We ran HSE06+D3(BJ) on a neutral gallium-site vacancy (V_Ga) (site 2 of 4) in In4Ga4Se7Te (P1) (pure-element reservoirs, 32-atom supercell) (remark: doubtful: it includes the strain energy of another functional's geometry) and found that its defect formation energy is 2.8 eV.
We ran r²SCAN on the neutral hydrogen self-interstitial (H_i) in CsB3H8 (Cmcm) (pure-element reservoirs, 72-atom supercell) (remark: doubtful: it includes the strain energy of another functional's geometry) and found that its defect formation energy is 2.4 eV.
When a neutral Li interstitial in TeSe2 (C2) (24-atom cell, Te-rich) is calculated with vdW-DF-C09 (remark: doubtful: it includes the strain energy of another functional's geometry), the defect formation energy is -0.9 eV.
When a neutral Ta-on-Co antisite (next to 2 Co, 2 Ir, 6 Ru and 2 Ta) in TaRu3IrCo3 (P-4m2) (32-atom cell, from the pure elements) is calculated with r²SCAN, the defect formation energy is -0.6 eV.
We ran optB88-vdW on neutral interstitial hydrogen (H_i) in Pt4Si (P4/nmm) (in the silicon-rich limit, using a cell of 40 atoms) (remark: doubtful: it includes the strain energy of another functional's geometry) and found that its defect formation energy is 0.6 eV.
We ran r²SCAN on a neutral vanadium-site vacancy (v_V) (site 1 of 2) in Na2SVO4F3 (P-1) (pure-element reservoirs, 44-atom supercell) and found that its defect formation energy is 7.6 eV.
When a neutral gallium-on-aluminum antisite defect (Ga_Al) (site 3 of 3) in Ga5Al3AsSb7 (Pmm2) (pure-element reservoirs, 32-atom supercell) is calculated with PET-MAD-S 1.6 (machine-learned potential), the defect formation energy is 0.2 eV.
When a neutral tellurium-site vacancy (V_Te) (site 1 of 2) in HgZnTe2 (Pna21) (pure-element reservoirs, 32-atom supercell) is calculated with r2SCAN+rVV10 (remark: doubtful: it includes the strain energy of another functional's geometry), the defect formation energy is 2.0 eV.